Calculated properties

formula	symmetry	case	functional	result
Ge$_3$C	No. 115	-	PET-OMAD-S (machine-learned potential)	elastic constant C44 76.34 GPa; Poisson's ratio (Hill average) 0.267; Vickers hardness (empirical estimate) 8.631 GPa; longitudinal speed of sound in a polycrystal 5.623 km/s; transverse speed of sound in a polycrystal 3.171 km/s; elastic Debye temperature 410.1 K
Pb$_2$ScVO$_6$	No. 123	-	PET-OMat-S (machine-learned potential)	elastic constant C44 25.58 GPa
ZnTlGaO4	R3m	on the lattice of ZnTlAlO4	SevenNet-l3i5+D3(BJ) (machine-learned potential)	elastic constant C44 35.78 GPa; Poisson's ratio (Hill average) 0.400; longitudinal speed of sound in a polycrystal 5.381 km/s; transverse speed of sound in a polycrystal 2.193 km/s; elastic Debye temperature 322.7 K
Cs$_4$IrPtF$_{12}$	No. 164	-	SevenNet-l3i5 (machine-learned potential)	elastic constant C44 3.82 GPa